α-cristobalite SiO2(101) with 4.9 Cl per nm², etch step (*O)3SiCl + Cl2(g) → (*O)2SiCl2 + *OCl (Cl2 breaking the Si-O back bond), 1.63 nm² cell
functional: HSE06-D3(BJ)//r2SCAN+rVV10 with a CCSD(T) cluster correction
remark: r2SCAN+rVV10 missed its lab check on barriers; a lower path may exist
energy barrier from the adsorbed reactants to the transition state: 3.65 eV
E_TS (relative to separated reactants): 3.39 eV
reverse activation barrier: 1.05 eV
overall barrier height (largest energy of any state relative to any preceding state): 3.65 eV